Simulation summary

DFT-r2SCAN predicts that La₄Sn₂Si [C2/m] has a net magnetic moment of 0.21 μB/atom.